| Formula | Case | Theory | IAO charge on Ba [e] | Intrinsic atomic orbital (IAO) charge of the H₃SiO₄ ligand [e] | Average H2O ligand charge (IAO) [e] | q_IAO(most positive H) [e] |
|---|---|---|---|---|---|---|
| aqueous [Ba(H₃SiO₄)(H₂O)₈]⁺ ion | capped square antiprismatic, singlet, ligand bound by 1 OH, protonated at O ×2 and coordinated O; ligand, in any protonation state: silicate | ωB97M-V/SMD//B3LYP-D4 with no outer waters | 1.83 | -0.75 | -0.01 | 0.423 |